First-principles data

## W2S3O3 (#69)
PET-MAD-S 1.6 (machine-learned potential) results
Debye temperature from elastic constants: 409.7 K

## S phase (MgCuAl2), V_Mg⁰ defect, 32-atom cell
r²SCAN+rVV10 results
density of states N(E) averaged over approximately E_F ± 0.4 eV: 0.274 states/eV per atom

## SnSi3CGe3 (#8), In_Sn defect, 1 in 4
DFT-PBE results
unit-cell edge length a: 7.779 Å
b-axis length: 7.576 Å
cell parameter along the c axis: 6.607 Å
avg. dopant–NN distance: 2.280 Å
volume change per atom: -0.165 %

## Nb5Se2S2 (#12), (001) slab, 6.9 Å film
DFT-PBEsol results
E_surf: 0.93 J/m^2

## Zn2Mn3O8 (#186), Cu_Zn defect (6-fold site), 1 in 4
DFT-PBEsol results
ΔE_sub: 2.00 eV

## MgCdZnTe3 (#156), (11-20) slab, 9.1 Å film
PBEsol+D3 results
E_vac − E_VBM: 5.50 eV

## SnGe5Si10 (#1)
GFN1-xTB (tight binding) results
B_0: 78 GPa

## Sc4In3N7 (#2), O_N defect (next to 3 In and 3 Sc), 1 in 14
DFT-PBEsol results
unit-cell edge length a: 3.228 Å
b-axis length: 7.207 Å
cell parameter along the c axis: 7.859 Å
mean dopant–neighbour distance over the 6 closest atoms: 2.329 Å
volume change per atom: 0.025 %